Simulation summary

| compound | space group | functional | remark | ΔEf [eV atom⁻¹] | observed |
|---|---|---|---|---|---|
| monoclinic SnO₂ | P2₁ | MACE-MPA-0 (machine-learned potential) | doubtful: it relaxed to a cell whose proportions differ from the given one's by over 8% | -1.46 | SnO2 (rutile, P42/mnm): formation enthalpy -138.8 kcal/mol, or -2.006 eV/atom |
| YCoSn4 | Cmmm | DFT (PBE) | - | -0.32 | - |
| tetragonal TiMoRu₂ | P4/mmm | DFT (PBEsol) | - | -0.26 | - |
| orthorhombic NbCrN₂ | Pmm2 | DFT (PBEsol) | - | -0.95 | - |
| Ta4VC5 | R-3m | DFT (PBEsol) | - | -0.63 | - |
| cubic K₂SiF₆ | - | r2SCAN meta-GGA | - | -3.42 | formation enthalpy -2956 kJ/mol (298 K) |
| MnFeCo2 | P4/mmm | PET-OMat-S (machine-learned potential) | - | -0.06 | - |
| trigonal CoAlNi | P3m1 | revPBE | doubtful: it includes the strain energy of another functional's geometry | -0.11 | - |